- Zr2TaRu5B2 (zirconium tantalum ruthenium boride) (P4/mbm): r2SCAN N_4d(EF) of Zr in states/(eV·Zr atom) 0.22, N_5d(EF) of Ta in states/(eV·Ta atom) 0.19, N_4d(EF) of Ru in states/(eV·Ru atom) 0.25, N_2p(EF) of B in states/(eV·B atom) 0.11
- CaHfRh intermetallic (P4/nmm): r2SCAN N_3d(EF) of Ca in states/(eV·Ca atom) 0.52, N_5d(EF) of Hf in states/(eV·Hf atom) 1.45, N_4d(EF) of Rh in states/(eV·Rh atom) 0.32
- Ta6NbW2 intermetallic (C2/m): r2SCAN N_5d(EF) of Ta in states/(eV·Ta atom) 0.91, N_4d(EF) of Nb in states/(eV·Nb atom) 0.84, N_5d(EF) of W in states/(eV·W atom) 0.53
- Ba2PdSn6 (P-3m1): r2SCAN N_5d(EF) of Ba in states/(eV·Ba atom) 0.22, N_4d(EF) of Pd in states/(eV·Pd atom) 0.16, N_5s(EF) of Sn in states/(eV·Sn atom) 0.061, N_5p(EF) of Sn in states/(eV·Sn atom) 0.36
- HfCuBi intermetallic (Pmma): r2SCAN+rVV10 N_5d(EF) of Hf in states/(eV·Hf atom) 0.85, N_3d(EF) of Cu in states/(eV·Cu atom) 0.14, N_6s(EF) of Bi in states/(eV·Bi atom) 0.027, N_6p(EF) of Bi in states/(eV·Bi atom) 0.34
- LaYMn4Ge4 (P4/mmm): r2SCAN N_5d(EF) of La in states/(eV·La atom) 1.15, N_4f(EF) of La in states/(eV·La atom) 0.059, N_4d(EF) of Y in states/(eV·Y atom) 0.30, N_3d(EF) of Mn in states/(eV·Mn atom) 0.52, N_4s(EF) of Ge in states/(eV·Ge atom) 0.030, N_4p(EF) of Ge in states/(eV·Ge atom) 0.17
- NbV4W3 (Pmmm): r2SCAN N_4d(EF) of Nb in states/(eV·Nb atom) 0.99, N_3d(EF) of V in states/(eV·V atom) 1.13, N_5d(EF) of W in states/(eV·W atom) 0.66
- CaZn2Ga3 intermetallic (Immm): r2SCAN N_3d(EF) of Ca in states/(eV·Ca atom) 0.34, N_3d(EF) of Zn in states/(eV·Zn atom) 0.014, N_4s(EF) of Ga in states/(eV·Ga atom) 0.095, N_4p(EF) of Ga in states/(eV·Ga atom) 0.35
- Fe2Pt8Ag intermetallic (C2/m): r2SCAN N_3d(EF) of Fe in states/(eV·Fe atom) 0.63, N_5d(EF) of Pt in states/(eV·Pt atom) 0.60, N_4d(EF) of Ag in states/(eV·Ag atom) 0.13
- Sr4YZn5 intermetallic (P4/mmm): r2SCAN N_4d(EF) of Sr in states/(eV·Sr atom) 0.76, N_4d(EF) of Y in states/(eV·Y atom) 1.20, N_3d(EF) of Zn in states/(eV·Zn atom) 0.007
- V4Mo3Cr2 intermetallic (C2/m): r2SCAN N_3d(EF) of V in states/(eV·V atom) 0.76, N_4d(EF) of Mo in states/(eV·Mo atom) 0.33, N_3d(EF) of Cr in states/(eV·Cr atom) 0.52
- Sr3Zn4Ga2 (C2/m): r2SCAN N_4d(EF) of Sr in states/(eV·Sr atom) 0.65, N_3d(EF) of Zn in states/(eV·Zn atom) 0.009, N_4s(EF) of Ga in states/(eV·Ga atom) 0.031, N_4p(EF) of Ga in states/(eV·Ga atom) 0.46
- La2ScPt4Al3 intermetallic (P-4m2): r2SCAN N_5d(EF) of La in states/(eV·La atom) 0.90, N_4f(EF) of La in states/(eV·La atom) 0.10, N_3d(EF) of Sc in states/(eV·Sc atom) 0.76, N_5d(EF) of Pt in states/(eV·Pt atom) 0.28, N_3p(EF) of Al in states/(eV·Al atom) 0.57
- Mg3Pt2Zn4 (P-3m1): r2SCAN N_5d(EF) of Pt in states/(eV·Pt atom) 0.16, N_3d(EF) of Zn in states/(eV·Zn atom) 0.005
- Mg5Pd4In intermetallic (P4/mmm): r2SCAN N_4d(EF) of Pd in states/(eV·Pd atom) 0.20, N_5s(EF) of In in states/(eV·In atom) 0.077, N_5p(EF) of In in states/(eV·In atom) 0.44
- LaY2 (C2/m): r2SCAN N_5d(EF) of La in states/(eV·La atom) 0.79, N_4f(EF) of La in states/(eV·La atom) 0.096, N_4d(EF) of Y in states/(eV·Y atom) 0.83
- SmCo3Ga2 intermetallic (P6/mmm): r2SCAN N_5d(EF) of Sm in states/(eV·Sm atom) 0.39, N_3d(EF) of Co in states/(eV·Co atom) 0.78, N_4s(EF) of Ga in states/(eV·Ga atom) 0.021, N_4p(EF) of Ga in states/(eV·Ga atom) 0.27
- TaMo7 intermetallic (Pmmm): r2SCAN N_5d(EF) of Ta in states/(eV·Ta atom) 0.28, N_4d(EF) of Mo in states/(eV·Mo atom) 0.44
- Ti4Pd3Pt intermetallic (Pmmm): r2SCAN N_3d(EF) of Ti in states/(eV·Ti atom) 1.68, N_4d(EF) of Pd in states/(eV·Pd atom) 0.33, N_5d(EF) of Pt in states/(eV·Pt atom) 0.31
- Ti3Fe5P4 (titanium iron phosphide) (Pm): r2SCAN N_3d(EF) of Ti in states/(eV·Ti atom) 0.45, N_3d(EF) of Fe in states/(eV·Fe atom) 0.64, N_3p(EF) of P in states/(eV·P atom) 0.059
- ZnIn8Sn2 intermetallic (C2/m): r2SCAN N_3d(EF) of Zn in states/(eV·Zn atom) 0.006, N_5s(EF) of In in states/(eV·In atom) 0.11, N_5p(EF) of In in states/(eV·In atom) 0.28, N_5s(EF) of Sn in states/(eV·Sn atom) 0.073, N_5p(EF) of Sn in states/(eV·Sn atom) 0.35
- SrMg3Zn2 intermetallic (C2/m): r2SCAN N_4d(EF) of Sr in states/(eV·Sr atom) 1.09, N_3d(EF) of Zn in states/(eV·Zn atom) 0.006
- ZrTiCo2Ir2Zn2 (P-4m2): r2SCAN N_4d(EF) of Zr in states/(eV·Zr atom) 0.26, N_3d(EF) of Ti in states/(eV·Ti atom) 0.41, N_3d(EF) of Co in states/(eV·Co atom) 0.30, N_5d(EF) of Ir in states/(eV·Ir atom) 0.14, N_3d(EF) of Zn in states/(eV·Zn atom) 0.010
- Hf2RhIr intermetallic (Cmcm): r2SCAN N_5d(EF) of Hf in states/(eV·Hf atom) 0.23, N_4d(EF) of Rh in states/(eV·Rh atom) 0.16, N_5d(EF) of Ir in states/(eV·Ir atom) 0.29